According to r2SCAN, CaAsP in Cc has a volume per atom of 23 Å³ per atom.
At the r2SCAN level, LiPd₂Sn₂ in P-3m1, trigonal shows an absorption cross section per unit volume of a small sphere in water from 400 to 700 nm of 15 μm²/μm³ and an absorption cross section per unit volume of a small sphere in water from 700 to 1350 nm of 8.5 μm²/μm³.
According to r2SCAN, EuAl₃CmO₇ in Cmm2, orthorhombic has a plasma frequency ωp of 0.37 eV, a square root of the mean-square Fermi velocity of 1.46 ×10⁵ m/s, a minimum unscreened plasma frequency of 0.36 eV, a ħω_p (max) of 0.38 eV, a product of bulk resistivity and mean free path (ρ0λ) along the optimal axis of 948 ×10⁻¹⁶ Ω m² and a spin polarization P of the electric current of 34 %.
At the r2SCAN level, FeIrPt₆ in I4/mmm, tetragonal shows a formation energy of -0.2 eV per atom.
At the r2SCAN level, Sm₂Ir₃Ge₅ in Ibam, orthorhombic shows a reflectivity (450 nm) of 43 %, a reflectivity (550 nm) of 42 %, a reflectivity (633 nm) of 43 % and a reflectivity (650 nm) of 43 %.
According to r2SCAN+rVV10, K₈HBr₃Cl₄ in R-3m, rhombohedral has an EFG Vzz (H) of 0.006 ×10²¹ V/m², a (Vxx − Vyy)/Vzz at the H site of 0.00, a magnitude of the H quadrupole coupling constant of 0.0004 MHz, a highest pure quadrupole resonance frequency of hydrogen of 0.0003 MHz, an EFG Vzz (Br) of -1.24 ×10²¹ V/m² and a (Vxx − Vyy)/Vzz at the Br site of 0.09.
At the HSE06 level, BaInP in Pnma, orthorhombic shows a computed electronic band gap of 0.0 eV.
At the r2SCAN level, Au₂PdAl in Cmcm, orthorhombic shows an interband part of Im ε(ω) at a photon energy of 3 eV of 10 and an interband part of Im ε(ω) at a photon energy of 5 eV of 6.1.
At the r2SCAN level, Rh₄PdIn₅ in P4/mmm, tetragonal shows a formation energy of -0.5 eV per atom.
At the r2SCAN level, Y₃Pt₂Al₉ in Immm, orthorhombic shows a Re(ε) at 633 nm of 1.9 and an ε2 at 633 nm of 24.
According to r2SCAN, Cu₄Au₃Zn₄ in Immm, orthorhombic has a plasma frequency ωp of 8.16 eV, a square root of the mean-square Fermi velocity of 11.9 ×10⁵ m/s, a ρλ of 8.99 ×10⁻¹⁶ Ω m², a minimum unscreened plasma frequency of 7.37 eV, a ħω_p (max) of 8.68 eV and a product of bulk resistivity and mean free path (ρ0λ) along the optimal axis of 7.75 ×10⁻¹⁶ Ω m².
According to r2SCAN+U, SrFe₂O₄ in P2₁/m, monoclinic has a hole effective mass along a of 0.71 m0, a b-axis hole effective mass of 17 m0 and a hole effective mass perpendicular to the ab plane of 20 m0.
At the r2SCAN level, RaF₄ in R-3m, rhombohedral shows a m* of holes parallel to the (001) plane of 30 m0 and a hole effective mass along the c axis of 0.33 m0.
According to r2SCAN, CrRhAl₂ in Fm-3m, cubic has a magnetic moment per atom of 0.8 μ_B/atom.
According to r2SCAN+rVV10, Sn₄OSe₃ in Pmn2₁, orthorhombic has a ΔE(VB1–VB2) of 0.00 eV.
According to r2SCAN, CrTiO4(SO4) in P1 has a CBM effective mass of 3.30 m0.
According to r2SCAN+U, Ac₂TiVO₆ in P2₁/c, monoclinic has an EFG Vzz (V) of 0.40 ×10²¹ V/m², a (Vxx − Vyy)/Vzz at the V site of 0.43, a magnitude of the V quadrupole coupling constant of 0.497 MHz and a highest pure quadrupole resonance frequency of vanadium of 0.104 MHz.
At the r2SCAN level, Pd₂AsSe in P2₁/c, monoclinic shows a dNN(Pd–As) of 2.49 Å and a dNN(Pd–Se) of 2.53 Å.
At the r2SCAN level, BaPd₂P₃ in P2₁/c, monoclinic shows a formation energy of -0.9 eV per atom.
According to r2SCAN, Pr₃Ni₆Si₂ in Im-3m, cubic has a dNN(Ni–Si) of 2.45 Å and a dNN(Pr–Ni) of 2.88 Å.
At the r2SCAN level, Ti₂NbGe in P4/mmm, tetragonal shows a N(EF) of 0.62 per eV per atom.
At the r2SCAN level, Ir₂Cu₃Zn₄ in C2/m, monoclinic shows a perceptual lightness L* of 82, a color coordinate a* of 0.00, a b* of 6 and a CIELAB chroma of 6.
According to r2SCAN+rVV10, Cs₂PdBi₂ in Cmcm, orthorhombic has a volume per atom of 40 Å³ per atom.
According to r2SCAN, La5Ag2Au5 in C2/m has a perceptual lightness L* of 81, a color coordinate a* of 0.00, a b* of 12 and a CIELAB chroma of 12.
According to r2SCAN, BaIr2Ga9 in P6/mmm has a shear modulus G of 49.7 GPa, a Young's modulus of 126 GPa, a Poisson's ratio of 0.26, a theoretical density of 8.28 g/cc, a B of 86.5 GPa and an A^U of 0.17.
According to r2SCAN, La₃Rh₄Si₄ in I-43m, cubic has a Re(ε) at 633 nm of 0.91 and an ε2 at 633 nm of 19.
At the r2SCAN+U level, Mn₂FeMoO₆ in P1, triclinic shows a B/G of 2.61, a longitudinal speed of sound of 6.75 km/s, a S-wave velocity VS of 3.40 km/s, an average speed of sound of 3.81 km/s, a Debye temperature θD of 509 K and a κ_min of 1.5 W m-1 K-1.
At the r2SCAN level, Y₅TiP₆ in C2/m, monoclinic shows a ⟨q_Bader⟩(Y) of 1.82 e, a ⟨q_Bader⟩(Ti) of 1.66 e and a ⟨q_Bader⟩(P) of -1.79 e.
At the r2SCAN level, Tl₂FePd₃S₆ in P-3m1, trigonal shows a Fe spin moment magnitude (with SOC) of 2.08 μ_B.
According to r2SCAN, Ca₃Au₄Ga₄ in Immm, orthorhombic has an Au 5d electron count per atom (filled states) of 9.6, a gold 5d band centre (filled states only, Fermi level at zero) of -5.21 eV, a Ga 4s electron count per atom (filled states) of 1.4, a gallium 4s band centre (filled states only, Fermi level at zero) of -6.39 eV, a Ga 4p electron count per atom (filled states) of 2.6 and a gallium 4p band centre (filled states only, Fermi level at zero) of -3.18 eV.
According to r2SCAN+rVV10, Fr2AuCl4 in P4/mmm has a m*_DOS (electrons) of 20 m0, an effective conduction band density of states (300 K) of 2.2e+21 cm^-3, an energy separation to the next conduction band of the same spin of 1.78 eV, a mh* of 15 m0, a valence band DOS mass of 15 m0 and an effective density of states in the valence band at 300 K of 1.4e+21 cm^-3.
According to r2SCAN+U, MgNi₂O₄ in I4₁/a, tetragonal has an effective density of states in the valence band at 300 K of 2.9e+19 cm^-3, a separation of the two highest valence bands in the VBM spin channel of 0.12 eV and an energy separation between the spin-up and spin-down valence-band maxima of 1.15 eV.